First-principles data

Compound & Space group & Theory & Remark & Result \\
\hline
AgIn2Ga3S4Se4 & P2 & DFT (r2SCAN) & - & harmonic mean of the directional hole effective masses 0.846 m_0; largest normal-mode wavenumber at the simulation cell's Brillouin-zone center 341.7 1/cm; formation energy referenced to the P-42m phases of AgIn5S4Se4 and AgGa5S4Se4 10.31 meV atom⁻¹ \\
Sr2PdSe & R-3m & mTASK & doubtful & harmonic mean of the directional hole effective masses 0.429 m_0 \\
FrFeF6 & R-3 & HISS & doubtful & harmonic mean of the directional hole effective masses 8.122 m_0 \\
AgBSe2 & Cc & r²SCAN+D3(BJ) & - & harmonic mean of the directional hole effective masses 0.740 m_0 \\
Ag2MgSiS3Se & Cm & DFT (r2SCAN) & doubtful & harmonic mean of the directional hole effective masses 0.983 m_0 \\
ordered Mg0.8Zn0.2O & R3m & DFT (r2SCAN) & - & harmonic mean of the directional hole effective masses 1.101 m_0 \\
Rb2CaSnO4 & P2/m & DFT (PBEsol) & - & harmonic mean of the directional hole effective masses 1.286 m_0; G_VRH 46.36 GPa; isotropic Young's modulus in the Voigt–Reuss–Hill (VRH) scheme 117.1 GPa; largest normal-mode wavenumber at the simulation cell's Brillouin-zone center 502.6 1/cm; ν_VRH 0.263; polycrystalline longitudinal elastic wave velocity vl 5.275 km/s \\
Ca4Mg2Sb3As & Cm & DFT (r2SCAN) & - & harmonic mean of the directional hole effective masses 0.405 m_0 \\
Mg3ZnSe4 & I-42m & MS-B86bl & - & harmonic mean of the directional hole effective masses 0.501 m_0 \\
KTlH2Br4 & I422 & vdW-DF2 & - & harmonic mean of the directional hole effective masses 0.989 m_0 \\
ordered CaBr0.5Cl3.5 & P1 & DFT (PBEsol) & - & harmonic mean of the directional hole effective masses 1.857 m_0; G_VRH 7.93 GPa; isotropic Young's modulus in the Voigt–Reuss–Hill (VRH) scheme 20.14 GPa; largest normal-mode wavenumber at the simulation cell's Brillouin-zone center 364.2 1/cm; formation energy referenced to the P-1 phases of CaCl4 and CaBr4 11.44 meV atom⁻¹; ν_VRH 0.269 \\
Cu2Ga2SeS3 & C2 & MS-B86bl & - & harmonic mean of the directional hole effective masses 0.357 m_0; formation energy referenced to the I-42d phases of CuGaSe2 and CuGaS2 5.452 meV atom⁻¹ \\
LiGaSi & P63/mmc & mBEEF & doubtful: the gap is so narrow that the bands may be inverted & harmonic mean of the directional hole effective masses 0.283 m_0 \\
ordered Cs0.5Rb0.5Te & Pmc21 & DFT (r2SCAN) & - & harmonic mean of the directional hole effective masses 0.688 m_0; largest normal-mode wavenumber at the simulation cell's Brillouin-zone center 169.1 1/cm; formation energy referenced to the Pbam phases of CsTe and RbTe 7.516 meV atom⁻¹ \\
BaAgBiS3 & P21/m & DFT (r2SCAN) & doubtful & harmonic mean of the directional hole effective masses 1.542 m_0 \\
Sr2PbSnO6 & P21/c & MS1 & doubtful & harmonic mean of the directional hole effective masses 0.895 m_0 \\